With transition-state theory on ωB97M-V//r2SCAN+rVV10, we obtain for the reaction [C6H6N]* + Ru(tmm)(CO)3 → [C6H6N]Ru(tmm)(CO)2* + CO (Ru(tmm)(CO)3 = tricarbonyl(trimethylenemethane)ruthenium) at a full inhibitor layer of aniline (bound by aniline → C6H6N* + H*; 1.7 per nm²), less one molecule per cell, on bare amorphous HfO2 (1.19 nm² cell, gas at 10 Pa) (remark: not checked against measurements; an unconfirmed saddle; one patch of a glass that a learned potential made; the reference layer relaxed to a lower form; with estimated vibrations) a log10 of the forward rate constant from the adsorbed state (s⁻¹) at 250 °C of -2.2.
Calculations on the reaction AlHMe2 → AlC2H6* + H* (AlHMe2 = hydridodimethylaluminium) at a full inhibitor layer of (dimethylamino)trimethylsilane (bound by SiMe3(NMe2) + H* → SiC3H9* + C2H7N; 2.8 per nm²), less one molecule per cell, on amorphous SiO2 with 4.1 OH per nm² (1.45 nm² cell, gas at 10 Pa) with transition-state theory on rev-vdW-DF2//r2SCAN+rVV10 (remark: not checked against measurements; one patch of a glass that a learned potential made; the slab has a lower form; with estimated vibrations) yield a log10 of the forward rate constant from the adsorbed state (s⁻¹) at 250 °C of 6.0.